DFT results

cubic TaIrCo₄ in F-43m by mBEEF (remark: doubtful) → formation energy -0.20 eV per atom